{"compound": "LaLuO3 in its perovskite form", "system": "monodomain Pnma phase, (001) film biaxially strained by 0%, pseudocubic setting with a ≤ b, fixed-strain response at 0 K", "method": "LDA", "remark": "not checked against measurements", "lowest principal static k-value": 25.2, "intermediate principal static dielectric constant": 28.6, "largest principal static dielectric constant": 34.1}
{"compound": "amorphous InGaZnO4", "system": "O atom (bonded to 3 In and 1 Ga; 2.47 Å from the defect) at interstitial H (charge +1; as a hydroxyl; nearest metals Ga at 2.3 Å, Zn at 2.4 Å, Zn at 2.6 Å, In at 2.8 Å and In at 2.8 Å)", "method": "LAK on r2SCAN geometries", "remark": "such values missed their lab check; a learned potential made the glass; includes a lasting rearrangement of the glass", "¹⁷O quadrupole coupling constant (C_Q) [MHz]": 2.07}
{"compound": "a-Al2O3 (7.2 OH/nm²)", "system": "reaction [C2H5O]* + Ru(EtCp)2 → EtCp* + [C2H5O]Ru(EtCp) (Ru(EtCp)2 = bis(ethylcyclopentadienyl)ruthenium) at a full inhibitor layer of ethanol (bound by EtOH + OH* → C2H5O* + H2O; 5.4 per nm²), less one molecule per cell,, 1.11 nm² supercell, gas pressure 10 Pa", "method": "transition-state theory on HSE06-D3(BJ)//r2SCAN+rVV10", "remark": "not checked against measurements; a higher saddle may lie on the way; from a constrained structure, not a true saddle; one patch of a glass that a learned potential made; the products lie above the transition state; the slab has a lower form; with estimated vibrations", "lg(r_net / s⁻¹) per site, competing pathways excluded, T = 150 °C": -46.6, "lg(r_net / s⁻¹) per site, competing pathways excluded, T = 250 °C": -38.2, "lg(r_net / s⁻¹) per site, competing pathways excluded, T = 350 °C": -32.5}
{"compound": "Si(100)-(2×1) with each dimer carrying OH on one atom and H on the other, OH always on the same side of the row", "system": "reaction O-H* + SiH2(NEt2)2 → O-SiH2(NEt2)* + HNEt2 (first ligand exchange), 1.18 nm² simulation cell", "method": "r2SCAN+rVV10", "remark": "crowded by its periodic images", "zero-point vibrational energy (ZPVE) correction to the barrier height, measured from the adsorbed state [eV]": 0.03, "ZPE correction to the apparent activation barrier, measured from the separated reactants [eV]": 0.06}
{"compound": "the reaction MoO2Cl2* → MoOCl2* + O* on Si-terminated tetragonal MoSi2(112) precovered with 7.3 O per nm²", "system": "1.24 nm² cell", "method": "harmonic transition-state theory on r2SCAN+rVV10//rev-vdW-DF2", "remark": "the same calculation in rev-vdW-DF2 missed its lab check on clean surfaces' barriers; the layer has a lower arrangement that the search missed; the surface itself rearranges; may include a further rebuilding of the surface; only an estimate, as no saddle converged; may be too fast, as any rise to the separated fragments isn't counted", "log10(reaction probability per collision from the gas) at 300 °C, site blocking by the layer ignored": 0.0}
{"compound": "BH2 adsorbed on Mo(110)", "method": "rev-vdW-DF2", "remark": "this method missed its lab check", "formation energy referenced to gas-phase BH3 and H2 [eV]": -2.46}
{"compound": "interstitial O near the interface of amorphous SiO2 on amorphous InGaZnO4 (model 2)", "system": "1.1 Å into the amorphous InGaZnO4 from interface 2, bonded to 2 In + 1 Zn at charge +2, bonded to 2 In + 1 Zn at charge -2", "method": "TASK", "remark": "one site in one model; the defect moves or rebonds away from this site; not converged with the cell's size; the same calculation in HSE06 missed its lab check", "effective U for charge state 0 [eV]": 1.14, "effective U for charge state -1 [eV]": -1.00}
{"compound": "monoclinic Ga2O3", "system": "oxygen monovacancy (V_O), fourfold O site, charge +2, no free-carrier scattering, 1e20 defects/cm³, axes b < c < a", "method": "HSE06 (partly with r2SCAN force constants) + T-matrix and Boltzmann transport", "remark": "the same calculation in r2SCAN missed its lab check on dopants that give free carriers; the defect's scattering is probably a little low; a lower structure may have been missed; this charge state may not be the stable one", "a-axis phonon thermal conductivity at 300 K [W m⁻¹ K⁻¹]": 10.4, "b-axis lattice thermal conductivity κ_lat at 300 K [W m⁻¹ K⁻¹]": 16.1, "lattice thermal conductivity κ_L along c* at 300 K [W m⁻¹ K⁻¹]": 14.1}